When the reaction Zn (adatom) + Ga (top layer) → Zn (top layer) + Ga (adatom) (an adatom's exchange into the top layer) on clean GaN(11-20) (1.14 nm² cell) is calculated with ωB97M-V//r²SCAN+rVV10 (remark: not checked against measurements), the activation energy barrier (E$_a$) is 1.90 eV and the energy barrier of the reverse step is 1.69 eV. We ran ωB97M-V//r²SCAN+rVV10 on the etch step *AsH + HCl(g) → Cl (on 2 Ga) + *AsH-H (HCl splitting its H-Cl bond) on GaAs(100)-(2×2), ending in As dimers with one H each (1.28 nm² cell) (remark: not checked against measurements) and found that its activation energy from the adsorbed state is 1.11 eV, its relative energy of the transition state, with the separated reactants as zero is 0.78 eV, its E$_b$,rev is 1.50 eV and its effective activation energy E$_a$,eff (largest uphill climb from any state to a later one) is 1.11 eV. When the reaction Mo(PhEt)2 → C16H19Mo* + H* (by C-H scission; Mo(PhEt)2 = bis(ethylbenzene)molybdenum) at a full inhibitor layer of 3-hexyne (bound by hexyne → C6H9* + ½ H2; 3.3 per nm²) on Mo(110) (clean surface) (1.54 nm² cell) is calculated with r²SCAN+rVV10 (remark: not checked against measurements), the activation barrier from the adsorbed state is 2.17 eV. When the reaction Mo(NtBu)2(NMe2)2 → Mo(NtBu)(NMe2)2* + NtBu* (Mo(NtBu)2(NMe2)2 = bis(tert-butylimido)bis(dimethylamido)molybdenum) on Ru(0001) (clean surface) (1.57 nm² cell) is calculated with rev-vdW-DF2//r²SCAN+rVV10 (remark: r2SCAN+rVV10 missed its lab check on barriers; other bonds change too), the activation barrier from the adsorbed state is 0.41 eV, the transition-state level, with the zero of energy at the separated reactants is -2.97 eV and the greatest barrier out of a local minimum on the reaction path is 0.51 eV. We ran r²SCAN+rVV10 on the reaction O-H* + SiCl4 → O-SiCl3* + HCl (first ligand exchange) on InGaZnO$_4$ (amorphous, OH coverage 6.9 nm⁻²) (1.16 nm² cell) (remark: this method missed its lab check on barriers; a higher saddle may lie on the way; one patch of a glass that a learned potential made) and found that its activation energy from the adsorbed state is 0.64 eV, its energy of the activated complex with the isolated reactants taken as zero is -0.60 eV, its reverse activation energy relative to the adsorbed products is 0.64 eV and its overall E$_a$ (max. rise from any state to a later state, incl. desorption) is 0.64 eV. When the etch step (*Si)2SiF2 + HF(g) + H2O(g) → (*Si)SiF3 + *SiH + H2O(g) (HF breaking the Si-Si back bond, with H2O as the proton's relay; once the site has reacted with 1 HF) on (111) surface of silicon with one H atop every top-layer Si atom (1.15 nm² cell) is calculated with rev-vdW-DF2//r²SCAN+rVV10 (remark: r2SCAN+rVV10 missed its lab check on barriers; a lower path may exist), the activation energy from the adsorbed state is 1.40 eV, the relative energy of the transition state, with the separated reactants as zero is 0.69 eV and the reverse activation energy from the adsorbed products is 1.93 eV. When the etch step (*O)SiF3 + CH3F(g) → *OCH3 + SiF4(g) (CH3F breaking the last Si-O back bond; once the site has reacted with 1 HF) on amorphous SiO2 with 4.1 F per nm² (at the Si that starts bonded to F at 1.56, F at 1.57, F at 1.57 and O at 1.61 Å, whose 1.61 Å bond breaks, 1.45 nm² cell) is calculated with HSE06-D3(BJ)//r²SCAN+rVV10 with a ωB97M-V cluster correction (remark: r2SCAN+rVV10 missed its lab check on barriers; one patch of a glass that a learned potential made; one site of one small amorphous model; the surface is metastable, as it has a lower form), the activation energy from the adsorbed state is 2.40 eV, the transition-state energy minus the sum of the isolated reactant energies is 2.23 eV, the reverse activation energy relative to the adsorbed products is 2.65 eV and the overall E$_a$ (max. rise from any state to a later one, incl. desorption) is 2.40 eV. We ran RPBE//r²SCAN+rVV10 on the reaction O-ZnEt* + OH → O-Zn(OH)* + Et (ligand's substitution by a radical; following O-H* + ZnEt2 → O-ZnEt* + C2H6; the grafted Zn is bonded to one O and one OH of the surface) on OH-covered wurtzite ZnO(0001) with 5.6 bridging OH groups per nm² (1.08 nm² cell) (remark: not checked against measurements; no saddle was found; the polar slab has an unscreened field; the surface has already gained unpaired spins) and found that its activation energy from the adsorbed state is 0.27 eV.